- rhombohedral MoLu₆O₁₂: r²SCAN isotropic shear modulus μ (Hill approximation) 72.56 GPa, isotropic Young's modulus in the Voigt–Reuss–Hill (VRH) scheme 189.8 GPa, stiffness matrix element C11 254.6 GPa, stiffness matrix element C12 134.6 GPa, stiffness matrix element C13 102.0 GPa
- Be₅Cd₂S₇ (R3m): PET-OMat-S (machine-learned potential) isotropic shear modulus μ (Hill approximation) 40.04 GPa, isotropic Young's modulus in the Voigt–Reuss–Hill (VRH) scheme 101.8 GPa, stiffness matrix element C11 120.1 GPa, stiffness matrix element C12 43.26 GPa, stiffness matrix element C13 41.64 GPa, stiffness matrix element C33 184.9 GPa
- manganese monosilicide (Pm3̄m): SevenNet-l3i5 (machine-learned potential) isotropic shear modulus μ (Hill approximation) 63.24 GPa, isotropic Young's modulus in the Voigt–Reuss–Hill (VRH) scheme 168.0 GPa, stiffness matrix element C11 207.5 GPa, stiffness matrix element C12 140.7 GPa, stiffness matrix element C44 96.79 GPa, Hill-averaged Poisson ratio 0.328
- PbTl₂Se₃ (C2/m): PET-OMAD-S (machine-learned potential) isotropic shear modulus μ (Hill approximation) 10.32 GPa, isotropic Young's modulus in the Voigt–Reuss–Hill (VRH) scheme 28.81 GPa, Hill-averaged Poisson ratio 0.396, aggregate compressional wave velocity VP 2.617 km/s, polycrystalline shear wave velocity 1.087 km/s, elastic-constant Debye temperature TD 122.0 K